| Crystal | Symmetry | Method | ΔH$_f$ [eV/atom] |
|---|---|---|---|
| SrMnNiP$_2$ (strontium manganese nickel phosphide) | I$\bar{4}$m2 | r²SCAN | -0.90 |
| C$_6$H$_8$N$_2$ | P2$_1$/c | r²SCAN+rVV10 | -0.06 |
| Ba$_4$Cu$_3$TiO$_9$ (barium copper titanium oxide) | Pm$\bar{3}$n | r²SCAN+U | -2.33 |
| intermetallic Mn$_6$FeRu$_5$ | Immm | r²SCAN | -0.09 |
| Bi12CoO20 | I23 | r²SCAN+U | -1.34 |
| CaGa6Se10 | C2 | r²SCAN+rVV10 | -0.88 |
| intermetallic La$_3$Pt$_4$Sn$_4$ | Immm | r²SCAN | -1.03 |
| CuSbTe2 | Pnma | r²SCAN+rVV10 | -0.08 |
| YMoN$_3$ (yttrium molybdenum nitride) | P2$_1$/m | r²SCAN | -1.06 |
| TlCrHfSe4 | P2/m | r²SCAN+rVV10 | -1.06 |
| Mn$_2$V$_3$WP$_6$O$_{24}$ | P1 | r²SCAN+U | -2.47 |
| Cs$_2$SrSnCl$_6$ (cesium strontium tin chloride) | Fm$\bar{3}$m | r²SCAN+rVV10 | -2.17 |
| C$_{18}$H$_{12}$N$_2$O$_2$Pt | P2$_1$/c | r²SCAN+rVV10 | -0.08 |
| CaIr2GaAs | P4/nmm | r²SCAN | -0.71 |
| intermetallic WCrIr$_6$ | P4/mmm | r²SCAN | -0.31 |
| CoPaO$_4$ (cobalt protactinium oxide) | P4/nbm | r²SCAN+U | -2.73 |
| HfZr5N3 | Cmmm | r²SCAN | -1.38 |
| IrSF | P3m1 | r²SCAN+rVV10 | -0.98 |
| Ti10Ga3As3 | P-62m | r²SCAN | -0.76 |
| Tl$_3$YPu$_2$Se$_6$ (thallium yttrium plutonium selenide) | C2/m | r²SCAN+rVV10 | -1.47 |
| BaAgP | Cmcm | r²SCAN+rVV10 | -0.80 |
| CaMn$_6$As$_4$ (calcium manganese arsenide) | P$\bar{6}$m2 | r²SCAN | -0.52 |
| Na2TlPmI6 | R3 | r²SCAN+rVV10 | -1.36 |
| Na$_3$NO$_4$ | Pbca | r²SCAN | -1.15 |
| intermetallic Ba$_3$Au$_2$Sn$_4$ | C2/m | r²SCAN | -0.77 |
| Ti4Ni3Ru | P4/mmm | r²SCAN | -0.44 |
| HgInF$_6$ (mercury indium fluoride) | P$\bar{1}$ | r²SCAN | -1.96 |
| Ce$_2$PmSm$_3$N$_6$ (cerium promethium samarium nitride) | C2/m | r²SCAN | -1.73 |
| intermetallic HfZrPd$_2$Sn$_2$ | Pm | r²SCAN | -0.82 |
| MnGa$_2$Cl$_8$ (manganese gallium chloride) | C2/m | r²SCAN+U+rVV10 | -1.39 |
| Sc2Ir2Al | Immm | r²SCAN | -1.03 |
| intermetallic Ba$_2$Au$_4$Zn$_3$Bi | P$\bar{4}$m2 | r²SCAN | -0.54 |